monoclinic FeSbSe [P2_1/c], V_Se defect | r2SCAN with HSE06 band edges | 0–0 transition energy for hole capture starting from charge state 0: 0.67 eV | lattice relaxation energy for hole capture by the 0 charge state: 0.10 eV | average phonon energy for hole capture in charge state 0: 19 meV | lower bound on the HR factor for hole capture at charge 0: 5.5 | classical barrier height E_b for nonradiative h⁺ capture at q = 0: 0.79 eV | vertical emission energy for radiative hole capture by the 0 state: 0.57 eV
C15 HfNi2(111) surface, terminated by a half layer of Hf over Ni | DFT-r2SCAN | work function: 4.38 eV
2H-WSe2 [P63/mmc], N on Se's site next to a vacancy of Se | DFT-HSE06 (remark: another spin is within 0.1 eV) | total magnetic moment in charge state -1: 0 μ_B
orthorhombic BaFe2(P2O7)F2(021) surface [Pmmn], terminated by O (out of OF) over 2 O, F (out of OF) and P | r2SCAN+U | μ_loc (topmost Fe atoms): 3.42 μ_B